formula; symmetry; case; theory; density of electronic states g(E) within roughly 0.4 eV on either side of the Fermi level [states/eV per atom]
hexagonal WC; P-6m2; Au substituting for W, 1 in 18; r2SCAN+D3(BJ)-ATM+SOC; 0.198